Simulation summary

## CdMg4S5 [R3m]
MACE-MPA-0 (machine-learned potential) results
minimum optical phonon frequency ω$_{min}$ at the Γ point (imaginary modes negative): 37.17 cm-1

## ordered AlP$_{0.5}$As$_{0.5}$ [P3m1]
PBE results
minimum optical phonon frequency ω$_{min}$ at the Γ point (imaginary modes negative): 87.46 cm-1

## ordered HgS$_{0.5}$Se$_{0.5}$ [P3m1], on the lattice of Cd2SSe
PBEsol results
minimum optical phonon frequency ω$_{min}$ at the Γ point (imaginary modes negative): 17.95 cm-1

## NbTaZrN$_3$ [Imm2]
PET-OMAD-S (machine-learned potential) results
minimum optical phonon frequency ω$_{min}$ at the Γ point (imaginary modes negative): -107.8 cm-1